Calculated properties

zinc-blende boron arsenide, Ga hopping between interstitial positions, q = +1 by r2SCAN (remark: r2SCAN's barrier changed by -0.38 eV from the smaller supercell to the larger, so it may not be converged in the cell's size; In r2SCAN a form with the displaced host atom further from the guest, or the host further rearranged, lies up to 0.8 eV below the lowest compact form; The lowest form's or the saddle's largest moves, in the smaller cell and then in HSE06, add up to over 0.8 Å, so HSE06's value is less sure) => barrier to long-range migration in three dimensions 1.07 eV